Computed values

When a surface O atom (bonded to H and Hf, and to Si of the adsorbate; 0.1 Å below the adsorbate-free surface's top heavy atom; one of 2 alike) beside intact adsorbed SiBr4 on amorphous HfO2 bearing 6.7 OH groups per square nanometer (0.84 nm⁻² coverage) is calculated with PBEsol ΔSCF on r2SCAN+rVV10 geometries (remark: its lab check passed, but had no case like this; one small patch, and a learned potential made the glass; at best metastable, as a reacted form is lower), the O 1s BE (vs. E_vac of the adsorbate-free surface, one-point calibration to experiment) is 536.95 eV and the oxygen 1s core-electron binding energy shift (ΔCEBE) from the same level in the substrate is 2.44 eV. When an O atom (in C4H10GaO3; bonded to H and O; donating an H bond to O) of the adsorbed product of the step O-GaEt2* + O3 → O-GaEt(CH2CH2-OOOH)* (earlier: GaEt3 binds at O-H and loses Et as C2H6) on hydroxylated α-cristobalite SiO2(101) (single silanols, 4.9 OH/nm²) (0.61 nm⁻² coverage) is calculated with PBEsol ΔSCF on r2SCAN+rVV10 geometries (remark: its lab check passed, but had no case like this; the product may have lower forms; less sure, as electrons probably drifted into a level that the hole pulls down), the O 1s BE (vs. E_vac of the adsorbate-free surface, one-point calibration to experiment) is 538.57 eV and the oxygen 1s core-electron binding energy shift (ΔCEBE) from the same level in the substrate is 0.63 eV. When a surface O atom (bonded to H and Zr; accepting an H bond from O; 0.4 Å above the adsorbate-free surface's top heavy atom) beside reacted dicobalt hexacarbonyl tert-butylacetylene (rearranged) on hydroxylated m-ZrO2(-111) slab with 4.5 bridge-bonded OH per nm² of surface (0.75 nm⁻² coverage) is calculated with HSE06 ΔSCF on r2SCAN+rVV10 geometries (remark: its lab check passed, but had no case like this; other products may be lower), the O 1s BE (vs. E_vac of the adsorbate-free surface, one-point calibration to experiment) is 535.17 eV and the oxygen 1s core-electron binding energy shift (ΔCEBE) from the same level in the substrate is 0.53 eV.